Computed values

| Formula | Symmetry | Theory | Volume [Å³ per atom] |
|---|---|---|---|
| BiSe2 | C2/m | r²SCAN+rVV10 | 27.8 |